Computed values

LiBeAs in P4/nmm, (100) surface, 5.6 Å film
functional: SCAN
IP: 4.45 eV

SiGe in P-3m1, (11-20) surface, 7.9 Å film, hydrogen-capped
functional: PBEsol
IP: 4.74 eV

(101) KInTe₂ surface in I4/mcm, no. 140, 8.5 Å thin film
functional: AM05
IP: 4.56 eV

ordered Hf₀.₅Zr₀.₅S₂, two-dimensional crystal
functional: PBEsol
IP: 6.34 eV

(010) Hg₂Zn₃SeTe₄ surface in Imm2, no. 44, 6.5 Å thin film
functional: LDA
IP: 5.02 eV

HfSnSe₄ in C2/m, no. 12, two-dimensional crystal, 1 monolayer
functional: PBE+D3(BJ)
IP: 5.76 eV

Ga₂AlAs₃, (112̄0) thin film, slab thickness ca. 8 Å, Miller indices {110} referred to the underlying cubic lattice
functional: r2SCAN
IP: 5.41 eV

(112̄0) Cd₂Hg₂S₃Se surface in P3m1, no. 156, 4.3 Å thin film
functional: PBE
IP: 5.81 eV